Computed values

We ran GAM on the tetragonal PdNi<sub>2</sub>Zn<sub>3</sub>(110) surface (P4/mmm, #123) (5.9 Å thin film) (remark: doubtful: it includes the strain energy of another functional's geometry) and found that its γ<sub>surf</sub> is 1.4 J m-2.
When Li substituting for Pt in Ba3PtO4 (I4/mmm) (1 in 4) is calculated with r²SCAN, the cell length a is 6.388 Å, the unit-cell edge length c is 7.152 Å, the avg. dopant–NN distance (4 neighbors) is 2.044 Å and the relative change in mean atomic volume is 0.168 %.
When tetragonal BaCaZn (P4/nmm, #129) is calculated with PET-OMAD-S (machine-learned potential), the cell volume per atom is 34 Å³ per atom.
When a Mg<sub>Ag</sub> center (next to 6 Al and 3 Y) in trigonal YAgAl (P31m, #157) (1-in-9 replacement) is calculated with GGA-PBEsol, the substitution energy is 1.0 eV.
When CuCoTiSe4 (Imma) is calculated with GGA-PBEsol, the cell volume per atom is 19 Å³ per atom.
When rhombohedral Na<sub>2</sub>TaNbO<sub>6</sub> (R3, #146) is calculated with r²SCAN, the frequency of the highest optical mode at Γ in the computed cell is 933.9 1/cm and the mixing energy relative to NaTaO<sub>3</sub> and NaNbO<sub>3</sub> in the R3c structure is 2.405 meV/atom.
When BeZn4Te5 (I-4) is calculated with DFT-LDA (remark: doubtful: it includes the strain energy of another functional's geometry), the E<sub>form</sub> is -0.4 eV/atom.
We ran PET-OMat-S (machine-learned potential) on a Ti<sub>Sc</sub> center in tetragonal Sc<sub>2</sub>NiAl<sub>8</sub> (P4/mmm, #123) (1-in-8 replacement) and found that its substitution energy is 0.4 eV.
We ran PET-OMat-S (machine-learned potential) on rhombohedral AgNiPd<sub>3</sub>Sn (R3m, #160) (remark: doubtful: the cell and its end members may not have kept one structure) and found that its mixing energy relative to AgNi<sub>4</sub>Sn and AgPd<sub>4</sub>Sn in the F-43m structure is -19.72 meV/atom.
When the tetragonal Pd<sub>5</sub>Cu<sub>4</sub>(101) surface (I4/mmm, #139) (10.1 Å thin film) is calculated with GGA-PBEsol, the WF is 5.0 eV.
When a neutral Mn vacancy in Mn$_2$YB$_2$ (I4/mmm, No. 139) (supercell size: 25 atoms) is calculated with DFT-LDA, the density of electronic states g(E) within roughly 0.4 eV on either side of the Fermi level is 0.666 states/eV per atom, the spin polarization near the Fermi level is 2.16 %, the net spin magnetisation per cell is 13.63 μB and the maximum local spin moment is 2.026 μB.
When a V<sub>Ni</sub> (q = 0) center in orthorhombic HfNiP (Pnma, #62) (24-atom supercell, elemental reference states) is calculated with mBEEF (remark: doubtful: it includes the strain energy of another functional's geometry), the defect formation enthalpy ΔH<sub>f</sub> is 1.0 eV.
When a V<sub>Mg</sub> (q = 0) center (site 2 of 4) in tetragonal Mg<sub>9</sub>In<sub>2</sub>Sn (P4/mmm, #123) (supercell size: 24 atoms) is calculated with r²SCAN, the average outward displacement of the defect's nearest neighbors is -0.036 Å and the maximum host-atom displacement is 0.103 Å.
We ran HSE on Pb substituting for Sb in Cs3SbTe3 (R3m) (1 in 4) and found that its substitution energy is 0.6 eV.
We ran TASK on a (11-20)-oriented film of Mg<sub>2</sub>YAs<sub>2</sub> (slab thickness of about 11 Å, indexed in the ordered cell, Mg atoms nearest the surface replaced with In) and found that its density of electronic states g(E) within roughly 0.2 eV on either side of the Fermi level is 0.291 states/eV per atom.
When the rhombohedral Pb<sub>2</sub>TaRuO<sub>6</sub>(11-20) surface (R-3, #148) (8.5 Å thin film) is calculated with r²SCAN, the ⟨d<sub>NN</sub>⟩ is 2.000 Å, the film thickness measured between the outermost atomic centers is 9.356 Å and the minimum atomic pair distance r<sub>min</sub> is 1.684 Å.
When orthorhombic Y<sub>2</sub>Pt<sub>10</sub>Al<sub>3</sub>Ga (Amm2, #38) is calculated with r²SCAN, the calculated energy gap is 0.0 eV.
We ran GGA-PBEsol on a V<sub>O</sub> (q = 0) center (next to 1 Ru) in orthorhombic Sr<sub>4</sub>RuFeO<sub>8</sub> (Cmmm, #65) (28-atom supercell, elemental reference states) (remark: doubtful) and found that its defect formation enthalpy ΔH<sub>f</sub> is 4.3 eV.
We ran GGA-PBEsol on the tetragonal CsCo<sub>2</sub>P<sub>2</sub>(100) surface (I4/mmm, #139) (12.7 Å thin film) and found that its WF is 3.7 eV.
We ran GGA-PBEsol on a Ru<sub>Fe</sub> center (next to 2 Al and 12 Fe) in tetragonal Fe<sub>3</sub>Al (P4/mmm, #123) (1-in-24 replacement) and found that its density of electronic states g(E) within roughly 0.4 eV on either side of the Fermi level is 1.125 states/eV per atom, its spin polarization near the Fermi level is -12.49 %, its net spin magnetisation per cell is 44.69 μB and its maximum local spin moment is 2.358 μB.
When an Ag<sub>Na</sub> center in tetragonal KNaSmTaO<sub>5</sub> (P4/nmm, #129) (1-in-4 replacement) is calculated with r²SCAN (remark: doubtful: the cells may be in different spin or electronic states, so their differences needn't come from the stated change), the calculated max. energy gap near E<sub>F</sub> is 1.716 eV and the calculated gap between the highest occupied and lowest unoccupied levels is 0.992 eV.
We ran r²SCAN on cubic Mn<sub>4</sub>CoCu<sub>7</sub>Al<sub>4</sub> (P-43m, #215) and found that its density of electronic states g(E) within roughly 0.4 eV on either side of the Fermi level is 0.364 states/eV per atom, its spin polarization near the Fermi level is -15.24 % and its maximum local spin moment is 3.679 μB.
We ran GGA-PBEsol on a V<sub>Be</sub> (q = 0) center (site 2 of 2) in monoclinic BeCdZn<sub>2</sub>S<sub>4</sub> (Cm, #8) (supercell size: 32 atoms) (remark: doubtful: the moment doesn't fit the electron count, so bands are partly filled on this k-mesh) and found that its net spin magnetisation per cell is 1.489 μB and its maximum local spin moment is 0.244 μB.
When monoclinic Ge<sub>7</sub>SbSi<sub>16</sub> (C2/m, #12) (closely spaced impurity pair) is calculated with HSE (remark: doubtful: it includes the strain energy of another functional's geometry), the binding energy E<sub>b</sub> of the defect pair (negative for attraction) is 0.249 eV.